compound, symmetry, functional, net moment [μB per atom]
K3O9Pu2Sr, "Cm, No. 8", r²SCAN+U, 0.07
Bi2MnRa, "I4/mmm, No. 139", r²SCAN+rVV10, 0.00
GeI6V2, "C2/m, No. 12", r²SCAN+U+rVV10, 0.67
GeLa3Rh, "Pnma, No. 62", DFT-r2SCAN, 0.16
Ba4Mn3O12Ti, "R-3m, No. 166", r²SCAN+U, 0.00
FeNa2O6Ru, "P2_1/c, No. 14", r²SCAN+U, 0.40
La7MnCl12, R-3, r²SCAN+rVV10, 0.00
As2LaO2PuZn2, "P4mm, No. 99", DFT-r2SCAN, 0.62
C9H5N2NiS2, "C2/c, No. 15", r²SCAN+rVV10, 0.00
Cs2Sr2PuO6, C2/m, r²SCAN+U, 0.18
MnS2, Pmn21, r²SCAN+rVV10, 0.00
Ce3LaRb4S8, "R-3m, No. 166", r²SCAN+rVV10, 0.19
Au3GdPd2, "Imm2, No. 44", DFT-r2SCAN, 1.18
C11H14CuN4O7, "P-1, No. 2", r²SCAN+rVV10, 0.00
Ba4InIr, "C2/c, No. 15", DFT-r2SCAN, 0.01
K2CdNp3O12, P-1, r²SCAN+U, 0.06
Au9MgMn2, "P4/mmm, No. 123", DFT-r2SCAN, 0.00
Br6LiNa2Np, "R3, No. 146", r²SCAN+rVV10, 0.40
CaY8, I4/mmm, DFT-r2SCAN, 0.00
CuSiF6, P-1, DFT-r2SCAN, 0.12
CrGeTe3Tl, "P2_1/m, No. 11", r²SCAN+rVV10, 0.50
TlVBr2F, P4/mmm, r²SCAN+U+rVV10, 0.00
PdSe3TlU, "Cmcm, No. 63", r²SCAN+rVV10, 0.00
Mn3NbRh4, "P4/mmm, No. 123", DFT-r2SCAN, 1.77